At the r2SCAN+U level, Co3O5F (P2/m, No. 10) shows a net magnetization of 0.22 Bohr magnetons per atom. According to r²SCAN, C15 PuCo2 (Fd-3m) has a net magnetization of 1.00 Bohr magnetons per atom. According to r²SCAN, SrCo4B4 (P42/n, No. 86) has a net magnetization of 0.22 Bohr magnetons per atom. At the r²SCAN level, Fr2RuF6 (P-3m1, No. 164) shows a net magnetization of 0.00 Bohr magnetons per atom. At the r²SCAN level, Fe2VGa (Fm-3m) shows a net magnetization of 0.00 Bohr magnetons per atom. According to r²SCAN, TiV4Ga (Cmmm, No. 65) has a net magnetization of 0.00 Bohr magnetons per atom. According to r²SCAN, Sc5Ga2Ge2 (Cmce, No. 64) has a net magnetization of 0.00 Bohr magnetons per atom. According to r2SCAN+rVV10, CsHg2VBr8 (P-1, No. 2) has a net magnetization of 0.00 Bohr magnetons per atom.